Computed values

Crystal	Space group	Case	Functional	Remark	Result
Ca₃Ir₄Si₄	I4̄3m	neutral Si vacancy (VSi), Si-rich	r2SCAN	-	ΔEf without atomic relaxation 4.20 eV; change in total magnetic moment 0.0 μB
DyAl₃Cl₁₂	P3₁12	Mg-for-Al substitution (MgAl), site 3b at 0.93 0.07 5/6	r²SCAN+rVV10 with HSE06 band edges	further charges may be stable	zero-phonon line for electron capture in charge state 0 3.93 eV; relaxation energy for electron capture in charge state 0 2.37 eV; ⟨ħω⟩ (e⁻ capture, initial q = 0) 28 meV; S (Huang–Rhys, lower bound) for e⁻ capture at q = 0 85.3; classical barrier for electron capture by multiphonon emission at a center of charge 0 0.25 eV; PL band maximum ħω_max for radiative capture of a CBM electron in charge state 0 1.55 eV